Calculated properties

Within r²SCAN+D3(BJ), Re4S4SeTe3 [Pm] is found to have a ΔE$_{f}$ of -0.24 eV/atom.
Within r²SCAN+rVV10, tetragonal tungsten molybdenum iridium oxide WMoIrO$_{9}$ [P4mm, no. 99] is found to have an average DOS within approximately ±0.4 eV of the Fermi level of 0.289 states/eV per atom.
chalcopyrite CuGaSe$_{2}$ (at 1 GPa) was studied in GGA-PBE, where its minimum optical phonon frequency ω$_{min}$ at the Γ point (imaginary modes negative) equals 61.05 cm^-1.
tetragonal titanium vanadium oxide TiVO$_{4}$ [I$\bar{4}$m2, no. 119] (started as I-4m2) was studied in SCAN, where its average DOS within approximately ±0.2 eV of the Fermi level equals 0.554 states/eV per atom, its spin polarisation in the vicinity of the Fermi level equals 99.99 % and its maximum local spin moment equals 1.057 Bohr magnetons.